{"compound": "amorphous phase of Nb2O5", "system": "one Ar atom, at one cell's limiting aperture, a ring window of 6 Nb and 6 O atoms, centered 2.04 Å from the closest atom of the undeformed glass, nearest contact Ar–O 2.71 Å", "method": "r2SCAN+rVV10", "remark": "a learned potential made the glass; bonds of the glass change", "length of the hop over the barrier [Å]": 6.9, "largest net move of an atom of the glass in the hop over the barrier [Å]": 0.6, "barrier of that single hop from its shallower side (at coarser settings) [eV]": 0.91, "barrier of that single hop from its deeper side (at coarser settings) [eV]": 1.01}
{"compound": "amorphous InGaZnO4 of low density (5.24 g/cm³)", "system": "O atom (bonded to 1 In and 2 Ga; 2.62 Å from the defect) at an O vacancy holding one H (charge -1; as H on metal; the missing O was bonded to 1 In, 1 Ga and 1 Zn; nearest metals Ga at 1.8 Å, Zn at 2.1 Å, In at 2.3 Å, Zn at 2.9 Å and Zn at 3.2 Å)", "method": "r2SCAN", "remark": "not checked against measurements; a learned potential made the glass; it may ionize in a larger cell; metals trap two of the electrons, and in HSE06 such forms are almost never as stable as charge +1; without the cell's charged background, about 0.2 eV higher per unit of positive charge; with the core hole its sign may differ", "initial-state O 1s binding-energy shift (relative to its element's mean in the defect-free film) [eV]": 0.52, "initial-state O 1s binding-energy shift (relative to the same atom without the defect) [eV]": -0.14}
{"compound": "monoclinic (P21/c) HfO2 with Sr on 3.12% of the cation sites and compensating vacancies on 1.56% of the O sites", "system": "stress-free, one quasi-random Hf31SrO63 cell", "method": "r2SCAN", "remark": "not checked against measurements", "energy relative to the polar Pca21 phase [meV per formula unit]": -48.2}
{"compound": "Be–Ca pair (neutral atoms, isolated)", "system": "best candidate found for the electronic ground state", "method": "scalar-relativistic r2SCAN", "energy of the next electron configuration found above the lowest (2.8 Å apart) [eV]": 0.17}